Computed values

Crystal & Space group & Method & Result \\
\hline
C6H8KNO4 & C2/c, no. 15 & r²SCAN+rVV10 & electrons per atom (filled shells, N 2p) 2.0; band centre from the valence band top (filled shells, N 2p) -7.29 eV; electrons per atom (filled shells, H 1s) 0.7; band centre from the valence band top (filled shells, H 1s) -5.12 eV \\
Ni2CoZr & P4/mmm, no. 123 & r2SCAN & electrons per atom (filled shells, Zr 4d) 3.3; band centre from the Fermi level (filled shells, Zr 4d) -3.11 eV; electrons per atom (filled shells, Co 3d) 7.9; band centre from the Fermi level (filled shells, Co 3d) -1.85 eV; electrons per atom (filled shells, Ni 3d) 8.8; band centre from the Fermi level (filled shells, Ni 3d) -2.21 eV \\
ZnMg2Ca & Cmcm, no. 63 & r2SCAN & electrons per atom (filled shells, Zn 3d) 10; band centre from the Fermi level (filled shells, Zn 3d) -7.42 eV \\
BiTbBr6 & C2, no. 5 & r²SCAN+rVV10 & electrons per atom (filled shells, Tb 5d) 1.7; electrons per atom (filled shells, Bi 6s) 2.0; band centre from the valence band top (filled shells, Bi 6s) -9.19 eV; electrons per atom (filled shells, Bi 6p) 2.0; electrons per atom (filled shells, Br 4p) 5.3; band centre from the valence band top (filled shells, Br 4p) -1.44 eV \\
C30H18CuN2O8Re2S10 & P-1, no. 2 & r²SCAN+rVV10 & electrons per atom (filled shells, N 2p) 3.5; band centre from the valence band top (filled shells, N 2p) -6.41 eV; electrons per atom (filled shells, H 1s) 0.7; band centre from the valence band top (filled shells, H 1s) -7.45 eV; electrons per atom (filled shells, Cu 3d) 9.7; band centre from the valence band top (filled shells, Cu 3d) -1.44 eV \\
MnCu2Cs3Cl8 & P21/m, no. 11 & r²SCAN+U+rVV10 & electrons per atom (filled shells, Cs 5p) 6.0; band centre from the Fermi level (filled shells, Cs 5p) -7.54 eV; electrons per atom (filled shells, Cu 3d) 9.6; band centre from the Fermi level (filled shells, Cu 3d) -1.54 eV; electrons per atom (filled shells, Mn 3d) 5.2; band centre from the Fermi level (filled shells, Mn 3d) -3.98 eV \\
Zn2Ir3Ti2 & C2/m, no. 12 & r2SCAN & electrons per atom (filled shells, Ti 3d) 2.9; band centre from the Fermi level (filled shells, Ti 3d) -2.80 eV; electrons per atom (filled shells, Ir 5d) 8.1; band centre from the Fermi level (filled shells, Ir 5d) -3.14 eV; electrons per atom (filled shells, Zn 3d) 10; band centre from the Fermi level (filled shells, Zn 3d) -7.31 eV \\
In4Mg5 & P63/mcm, no. 193 & r2SCAN & electrons per atom (filled shells, In 5s) 1.6; band centre from the Fermi level (filled shells, In 5s) -5.28 eV; electrons per atom (filled shells, In 5p) 2.9; band centre from the Fermi level (filled shells, In 5p) -2.74 eV \\